Computed values

[rev-vdW-DF2] PtSSe (P3m1), two-dimensional crystal, 2 layers: average nearest-neighbour interatomic distance = 2.455 Å, thickness d from the bottommost to the topmost atom = 7.616 Å, mean spacing of neighbouring layers = 5.052 Å
[GGA-PBE] Ba2InBi (0 1 0) surface (Amm2), 5.3 Å film: average nearest-neighbour interatomic distance = 3.296 Å, film thickness measured between the outermost atomic centers = 3.307 Å, shortest nearest-neighbor distance = 3.100 Å
[GGA-PBE] TiIrO4 (Cmmm), (010) surface, 6.5 Å film: average nearest-neighbour interatomic distance = 1.915 Å, film thickness measured between the outermost atomic centers = 5.952 Å, shortest nearest-neighbor distance = 1.816 Å
[r2SCAN meta-GGA] ordered In0.5Ga0.5Sb (1 0 0) surface (Pmn2_1), 8.9 Å film: average nearest-neighbour interatomic distance = 2.693 Å, film thickness measured between the outermost atomic centers = 7.495 Å, shortest nearest-neighbor distance = 2.634 Å
[PBE+D3(BJ)] TaMoSe4 (C2/m), two-dimensional crystal, 2 layers: average nearest-neighbour interatomic distance = 2.556 Å, thickness d from the bottommost to the topmost atom = 9.680 Å, mean spacing of neighbouring layers = 6.317 Å
[GGA-PBEsol] GaInO3 (10-11) surface (R-3), 8.6 Å film: average nearest-neighbour interatomic distance = 1.922 Å, film thickness measured between the outermost atomic centers = 8.387 Å, shortest nearest-neighbor distance = 1.833 Å
[GGA-PBEsol] MAX-phase Ti2AlN (11-20) surface, 5.9 Å film: average nearest-neighbour interatomic distance = 2.164 Å, film thickness measured between the outermost atomic centers = 4.390 Å, shortest nearest-neighbor distance = 1.917 Å
[GGA-PBEsol] ordered Ta0.5Nb0.5C (1 1 0) surface (P4/mmm), 6.7 Å film: average nearest-neighbour interatomic distance = 2.149 Å, film thickness measured between the outermost atomic centers = 4.616 Å, shortest nearest-neighbor distance = 2.071 Å
[GGA-PBEsol] PdSb2 (Pa-3), (111) surface, 3.7 Å film: average nearest-neighbour interatomic distance = 2.780 Å, film thickness measured between the outermost atomic centers = 1.756 Å, shortest nearest-neighbor distance = 2.780 Å
[GGA-PBE] TiGeSi (1 1 0) surface (F222), 6.4 Å film: average nearest-neighbour interatomic distance = 2.474 Å, film thickness measured between the outermost atomic centers = 6.006 Å, shortest nearest-neighbor distance = 2.424 Å
[GGA-PBEsol] ZnCl2 (1 0 0) surface (Pna2_1), 12.8 Å film: average nearest-neighbour interatomic distance = 2.211 Å, film thickness measured between the outermost atomic centers = 11.01 Å, shortest nearest-neighbor distance = 2.134 Å
[GGA-PBEsol] PtNiGeSi (1 0 0) surface (Pmn2_1), 3.5 Å film: average nearest-neighbour interatomic distance = 2.357 Å, film thickness measured between the outermost atomic centers = 2.914 Å, shortest nearest-neighbor distance = 2.316 Å
[GGA-PBEsol] ordered W0.5Mo0.5 (0 1 0) surface (Imma), 8.9 Å film: average nearest-neighbour interatomic distance = 2.652 Å, film thickness measured between the outermost atomic centers = 6.522 Å, shortest nearest-neighbor distance = 2.645 Å
[GGA-PBEsol] PtNi2, (110)-oriented film, about 8 Å thick ({100} on the underlying cubic axes), with Fe for the outermost Pt: average nearest-neighbour interatomic distance = 2.394 Å, thickness d from the bottommost to the topmost atom = 5.354 Å, separation between a replacement atom and the closest atom in the rest of the thin film = 2.485 Å
[GGA-PBE] δ-WN (11-20) surface, 7.2 Å film: average nearest-neighbour interatomic distance = 2.141 Å, film thickness measured between the outermost atomic centers = 5.603 Å, shortest nearest-neighbor distance = 2.103 Å
[GGA-PBEsol] B11 TiCu (0 0 1) surface, 11.7 Å film: average nearest-neighbour interatomic distance = 2.559 Å, film thickness measured between the outermost atomic centers = 9.857 Å, shortest nearest-neighbor distance = 2.524 Å
[GGA-PBEsol] In3AsSb2 (0 1 0) surface (Imm2), 6.8 Å film: average nearest-neighbour interatomic distance = 2.711 Å, film thickness measured between the outermost atomic centers = 5.071 Å, shortest nearest-neighbor distance = 2.651 Å
[GGA-PBE] PtFe (10-10) surface (R-3m), 5.5 Å film: average nearest-neighbour interatomic distance = 2.575 Å, film thickness measured between the outermost atomic centers = 4.700 Å, shortest nearest-neighbor distance = 2.496 Å
[GGA-PBE] FeB-type TiSi (Pnma), (001) surface, 10.0 Å film: average nearest-neighbour interatomic distance = 2.468 Å, film thickness measured between the outermost atomic centers = 9.196 Å, shortest nearest-neighbor distance = 2.381 Å
[DFT-LDA] AlB2-type ZrB2 (P6/mmm), (11-20) surface, 9.4 Å film: average nearest-neighbour interatomic distance = 1.988 Å, film thickness measured between the outermost atomic centers = 7.946 Å, shortest nearest-neighbor distance = 1.693 Å
[GGA-PBEsol] Li2GaPTe (1 1 0) surface (P4/mmm), 10.1 Å film: average nearest-neighbour interatomic distance = 2.510 Å, film thickness measured between the outermost atomic centers = 7.810 Å, shortest nearest-neighbor distance = 2.357 Å
[GGA-PBE] Fe2TiO5 (Cmcm), (001) surface, 15.2 Å film (remark: not the ground state): average nearest-neighbour interatomic distance = 1.905 Å, film thickness measured between the outermost atomic centers = 13.73 Å, shortest nearest-neighbor distance = 1.792 Å
[GGA-PBE] In2NP (11-20) surface (P3m1), 7.8 Å film: average nearest-neighbour interatomic distance = 2.231 Å, film thickness measured between the outermost atomic centers = 6.950 Å, shortest nearest-neighbor distance = 2.086 Å
[GGA-PBEsol] double perovskite MgLa2TiO6 (0 1 0) surface, 5.6 Å film: average nearest-neighbour interatomic distance = 1.990 Å, film thickness measured between the outermost atomic centers = 4.758 Å, shortest nearest-neighbor distance = 1.825 Å